r2SCAN+rVV10//rev-vdW-DF2 predicts that the loss of one Cl atom from adsorbed MoCl5 to the Mo(110) surface, leaving MoCl4* and Cl*, at a chlorine precoverage of 8.0 atoms per nm² (1.12 nm² surface supercell) (remark: the same calculation in rev-vdW-DF2 missed its lab check on clean surfaces' barriers; the layer rearranges into a higher form than its reference, and a lower one may exist; an adsorbed state may be short-lived; the barrier may be too high, as the path starts above the reactants' lowest state; the barrier may be too low, as DFT didn't follow the whole path) has an Ea from the adsorbed reactant of 0.52 eV and an Ea,rev (from separately adsorbed products) of 0.70 eV.
optB88-vdW//rev-vdW-DF2 predicts that the reaction Al(hfac)(CH3)* → Al(hfac)* + CH3* on Rh(211) (hfac: hexafluoroacetylacetonate) (remark: the same calculation in rev-vdW-DF2 missed its lab check) has an Ea from the adsorbed reactant of 0.08 eV.
r2SCAN+rVV10//rev-vdW-DF2 gives the reaction Zr(CH3NCH2)(N(CH3)2)2(Cp)* → Zr(N(CH3)2)2(Cp)* + CH3NCH2* on Si-terminated ZrSi2(021) (axes c < a < b) (remark: the same calculation in rev-vdW-DF2 missed its lab check) an Ea from the adsorbed reactant of 1.17 eV.
optB88-vdW//rev-vdW-DF2 gives MoO2(NH3)Br* dissociation to MoO2Br* + NH3* on β-Mo2N(001) (Mo/N termination) (remark: the same calculation in rev-vdW-DF2 missed its lab check) an Ea from the adsorbed reactant of 0.67 eV.
optB88-vdW//rev-vdW-DF2 predicts that SiH* dissociation to H* and Si* on the Ru(0001) surface (remark: the same calculation in rev-vdW-DF2 missed its lab check) has an Ea from the adsorbed reactant of 0.14 eV.
RPBE//rev-vdW-DF2 predicts that CH3CH(CH2)NC(CH3)NCH(CH3)CH3(ads) → CH3CH(CH3)NC(CH3)N(ads) + CH3CHCH2(ads) on mixed-terminated (Al/Ni) NiAl(110) has an Ea from the adsorbed reactant of 0.94 eV.
RPBE//rev-vdW-DF2 gives MoO2Cl(ads) → MoOCl(ads) + O(ads) on Si-terminated Mo5Si3(110) (remark: the saddle has no imaginary mode on a rigid slab) an Ea from the adsorbed reactant of 0.12 eV.
rev-vdW-DF2 gives the formation of surface-bound cyclopentadienyl and SiI3 from adsorbed cyclo[CH(SiI3)CHCHCHCH] on the Si termination of tetragonal MoSi2(112) (remark: this method missed its lab check) an Ea from the adsorbed reactant of 1.18 eV and a saddle-point energy with respect to the gaseous reactant of -0.97 eV.
r2SCAN+rVV10//rev-vdW-DF2 gives the reaction H2* → 2 H* on Al/Sc-terminated Al3Sc(111) precovered with 10.3 H per nm² (1.16 nm² cell) (remark: the same calculation in rev-vdW-DF2 missed its lab check on clean surfaces' barriers) an Ea from the adsorbed reactant of 0.77 eV, an Ea,rev (from separately adsorbed products) of 0.84 eV, a saddle-point energy with respect to the gaseous reactant of 0.65 eV and a ΔETS relative to the clean surface (gas-phase reference for both) of 0.51 eV.
RPBE//rev-vdW-DF2 gives SiCl3(ads) → SiCl2(ads) + Cl(ads) on CoSi2(110) with mixed Co/Si termination an Ea from the adsorbed reactant of 0.17 eV.
RPBE//rev-vdW-DF2 gives Ti(NH)F3(ads) → TiF3(ads) + NH(ads) on mixed-terminated (N/Ti) TiN(100) an Ea from the adsorbed reactant of 2.49 eV.
rev-vdW-DF2 predicts that dissociation of adsorbed Al(C2H5)Br into adsorbed Al(C2H5) and an adsorbed Br atom on Al-terminated γ-TiAl(110) (remark: this method missed its lab check) has an Ea from the adsorbed reactant of 0.09 eV.
optB88-vdW//rev-vdW-DF2 predicts that CH2CH(ads) → CH2(ads) + CH(ads) on Ir(111) (remark: the same calculation in rev-vdW-DF2 missed its lab check) has an Ea from the adsorbed reactant of 1.21 eV.
RPBE//rev-vdW-DF2 predicts that the reaction CF2O* → CFO* + F* on Cu(111) has an Ea from the adsorbed reactant of 1.07 eV and a saddle-point energy with respect to the gaseous reactant of 1.17 eV.
optB88-vdW//rev-vdW-DF2 gives the reaction Cu(iPr-amd)* → Cu* + iPr-amd* on Al-terminated θ-CuAl2(001) precovered with 6.6 CH3 per nm² (1.83 nm² cell, iPr-amd: N,N'-diisopropylacetamidinate) (remark: the same calculation in rev-vdW-DF2 missed its lab check on clean surfaces' barriers; the surface itself rearranges; the layer rearranges into a higher form than its reference, and a lower one may exist) an Ea from the adsorbed reactant of 1.25 eV, a saddle-point energy with respect to the gaseous reactant of -2.25 eV and a ΔETS relative to the clean surface (gas-phase reference for both) of 1.61 eV.
optB88-vdW//rev-vdW-DF2 predicts that TaCl4(ads) → TaCl3(ads) + Cl(ads) on Al-terminated Al3Ta(110) (remark: the same calculation in rev-vdW-DF2 missed its lab check; the program warned about an electronic state) has an Ea from the adsorbed reactant of 0.52 eV.
optB88-vdW//rev-vdW-DF2 gives the elementary step CH3CH2CHC* → CH3CHCHC* + H* on the Ru/Si-terminated (110) surface of RuSi in the CsCl structure type (remark: the same calculation in rev-vdW-DF2 missed its lab check) an Ea from the adsorbed reactant of 1.40 eV.
rev-vdW-DF2 gives HCN(ads) → CN(ads) + H(ads) on Si-terminated Mo3Si(110) (remark: this method missed its lab check) an Ea from the adsorbed reactant of 0.99 eV and a saddle-point energy with respect to the gaseous reactant of -0.55 eV.
optB88-vdW//rev-vdW-DF2 gives the reaction CH2C(NH2)NH2* → CH2C(NH)NH2* + H* on Ni/Si-terminated NiSi(111) (remark: the same calculation in rev-vdW-DF2 missed its lab check; the surface itself rearranges) an Ea from the adsorbed reactant of 0.79 eV and a saddle-point energy with respect to the gaseous reactant of -1.40 eV.
optB88-vdW//rev-vdW-DF2 predicts that cleavage of hydrogen from surface-bound (CH3)3CNH, with (CH3)3CN and H both staying adsorbed, on tetragonal WSi2(112) terminated by silicon (remark: the same calculation in rev-vdW-DF2 missed its lab check) has an Ea from the adsorbed reactant of 1.54 eV.
optB88-vdW//rev-vdW-DF2 gives Ir(CO)3(ads) → Ir(CO)2(ads) + CO(ads) on mixed-terminated (Al/Ir) IrAl(110) (remark: the same calculation in rev-vdW-DF2 missed its lab check) an Ea from the adsorbed reactant of 0.11 eV.
rev-vdW-DF2 predicts that SiHOCH(CH2N(CH3)2)(CH3)_ad → dmap_ad + SiH_ad at the (100) surface of Ni2Si (δ phase, Ni-terminated, b < a < c) (dmap: 1-dimethylamino-2-propoxide) (remark: this method missed its lab check) has an Ea from the adsorbed reactant of 0.90 eV.
rev-vdW-DF2 predicts that Al(CH3)F2(ads) → Al(CH3)F(ads) + F(ads) on Al-terminated Al3Ti(110) (remark: this method missed its lab check) has an Ea from the adsorbed reactant of 0.59 eV and a saddle-point energy with respect to the gaseous reactant of -1.26 eV.
rev-vdW-DF2 gives *SiH3OCH3 → *CH3O + *SiH3 on the Si-terminated (10-12) facet of NbSi2 (remark: this method missed its lab check; the barrier may be too low, as DFT didn't follow the whole path) an Ea from the adsorbed reactant of 0.26 eV and a saddle-point energy with respect to the gaseous reactant of -0.92 eV.